First-principles data

At the MACE-MPA-0 (machine-learned potential) level, Bi2CuGe [No. 122] shows a lowest q = 0 optical phonon frequency ν_opt (minus sign if imaginary) of 26.73 cm-1.

According to DFT (PBEsol), Al2Co2FeIrTi2 [No. 115] has a lowest q = 0 optical phonon frequency ν_opt (minus sign if imaginary) of 158.5 cm-1.